[DFT-r2SCAN] zircon (O4SiZr), phosphorus–vacancy defect pair (P_Si–V_Zr), energetically preferred configuration in each charge state (remark: not checked against measurements): trap level Et − Ev (-1/-3) = 0.90 eV, pressure coefficient of ε(-1/-3) − EV = 16 meV/GPa, pressure coefficient of EC − ε(-1/-3) = 11 meV/GPa
[HSE06 ΔSCF on r²SCAN+rVV10 geometries] hydroxylated monoclinic HfO2(-111) slab carrying 2.3 terminal OH groups, 2.3 bridging OH groups and 2.3 H2O molecules per square nanometer of surface, C atom (bonded to 2 O and C) of intact adsorbed acetic acid, at a coverage of 0.76/nm² (remark: not checked against measurements; at best metastable, as a reacted form is lower; less sure, as electrons probably drifted into a level that the hole pulls down): C 1s core-electron binding energy shift (ΔCEBE) relative to C bound to 2 O and C in an isolated AcOH molecule = -0.95 eV
[B2GP-PLYP-D3(BJ)//ωB97X-D3(BJ)] gas-phase dissociative electron attachment e⁻ + Si(OMe)3(dmae) → Si(OMe)3⁻ + dmae, dmae: 2-dimethylaminoethoxo (remark: not checked against measurements): minimum energy thermochemically required for the reaction at 0 K = 4.10 eV
[HSE06 on r²SCAN geometries] gallium zinc oxide (amorphous, 2 Ga per 1 Zn), O atom (bonded to 3 Ga; to 3 Ga and 1 Zn without the defect; 2.96 Å from the defect) at interstitial H (charge +1; as a hydroxyl; nearest metals Ga at 2.3 Å, Ga at 2.4 Å, Ga at 2.6 Å, Ga at 3.3 Å and Ga at 3.3 Å) (remark: such values missed their lab check; a learned potential made the glass): C_Q(¹⁷O) = 5.50 MHz
[DFT-HSE06] bixbyite In2O3, molybdenum–vacancy defect pair (Mo_In–V_In), charge +1, spin 1/2, on the In site with 6 O at a mean 2.18 Å and the In site with 6 O at a mean 2.19 Å, about C1 symmetry, nucleus: O with 4 In at 2.16 to 2.22 Å, 2.66 Å from the atom with the most spin (remark: this charge is never the stable one; the sign means little, as η is near 1): electric quadrupole interaction constant eQV_zz/h of O-17 = -1.40 MHz, nuclear quadrupole coupling asymmetry η = 0.93
[HSE06 ΔSCF on r²SCAN+rVV10 geometries] hydroxylated α-Al2O3(0001) (15.3 bridging OH/nm²), C atom (in a molecule with no bond to the surface; bonded to 2 H and 2 C) of intact adsorbed (3-aminopropyl)triethoxysilane, at a coverage of 0.73/nm² (remark: its lab check passed, but had no case like this): C 1s BE (vs. E_vac of the adsorbate-free surface, one-point calibration to experiment) = 290.05 eV
[ωB97M-V//ωB97X-D3(BJ)] gaseous Ni(CH3NC(CH3)NCH2)(Me-amd), Me-amd: N,N'-dimethylacetamidinate (remark: spin-contaminated): multiplicity of the electronic ground state = 2
[HSE06 ΔSCF on r²SCAN geometries] amorphous Ga2O3, metal atom (of those within 4 Å) whose 1s level changes most at an O vacancy (charge +2) (remark: not checked against measurements; a learned potential made the glass; without the cell's charged background, about 0.2 eV higher per unit of positive charge; some sites aren't minima in HSE06; some sites include a lasting rearrangement of the glass): average Ga 2p binding energy shift for 39 sites occupied by Ga, with respect to the Ga average in the defect-free film = 0.48 eV, Ga 2p binding energy minus its mean value in the defect-free film (minimum over 39 Ga sites) = -0.87 eV, Ga 2p core-level shift (CLS) from the mean Ga 2p BE of the defect-free film, maximum across the 39 sites that are Ga = 1.33 eV, site-averaged Ga 2p CLS in 4-fold oxygen coordination (24 sites, site BE minus mean Ga BE in the defect-free film) = 0.59 eV, site-averaged Ga 2p CLS in 5-fold oxygen coordination (14 sites, site BE minus mean Ga BE in the defect-free film) = 0.37 eV